{"compound": "gaseous SiFClBr", "system": "name: bromochlorofluorosilyl radical", "method": "ωB97X-D3(BJ)", "Hirshfeld charge on the Si atom [e]": 0.35, "Hirshfeld charge on the F atom [e]": -0.19, "Hirshfeld charge on the Cl atom [e]": -0.09, "Hirshfeld charge on the Br atom [e]": -0.07, "Hirshfeld spin population on the Si atom": 0.68, "Hirshfeld spin population on the F atom": 0.06}
{"compound": "gaseous Si(NH2)⁻", "system": "triplet, anion of: amidosilicon", "method": "ωB97X-D3(BJ)", "remark": "a ground state's spin is unsure; the ion is at best metastable", "Hirshfeld charge on the Si atom [e]": -0.71, "Hirshfeld charge on the amido ligand [e]": -0.29, "Hirshfeld spin population on the Si atom": 1.80, "Hirshfeld spin population on the amido ligand": 0.20}
{"compound": "gaseous SiFCl2⁺", "system": "singlet, cation of: dichlorofluorosilyl radical", "method": "ωB97X-D3(BJ)", "Hirshfeld charge on the Si atom [e]": 0.77, "Hirshfeld charge on the F atom [e]": -0.09, "Hirshfeld charge on each Cl atom [e]": 0.16}
{"compound": "gaseous SiH2(NiPr2)⁻", "system": "singlet, anion of: (diisopropylamido)dihydridosilicon", "method": "ωB97X-D3(BJ)", "Hirshfeld charge on the Si atom [e]": -0.22, "least positive Hirshfeld charge on one lone H on the central Si [e]": -0.17, "most positive Hirshfeld charge on one lone H on the central Si [e]": -0.16, "Hirshfeld charge on the diisopropylamido ligand [e]": -0.45}